Calculated properties

| formula | space group | system | functional | remark | principal ⁶⁷Zn hyperfine value (smallest in size) [MHz] | principal ⁶⁷Zn hyperfine value (middle in size) [MHz] | principal ⁶⁷Zn hyperfine value (largest in size) [MHz] |
|---|---|---|---|---|---|---|---|
| wurtzite ZnO | P63mc | Sn on Zn's site next to a vacancy of Zn, charge +2, spin 1, about Cs symmetry, nucleus: Zn with 4 O at 1.94 to 2.01 Å, 2.01 Å from the atom with the most spin, mean of 2 alike | HSE06 hybrid DFT | the isotropic part lacks core polarization | -8.69 | -9.24 | -11.9 |
| InGaZnO4 | P2/m | vacancy–vacancy complex (V_O–V_In), Ga and Zn ordered in rows, charge 0, spin 1/2, on the In site with 6 O at a mean 2.19 Å and the O site with 3 In and 1 Zn at a mean 2.12 Å, about Cs symmetry, nucleus: Zn with 5 O at 1.97 to 2.20 Å, 2.02 Å from the atom with the most spin | HSE06 hybrid DFT | the isotropic part lacks core polarization | -13.6 | -19.3 | -19.8 |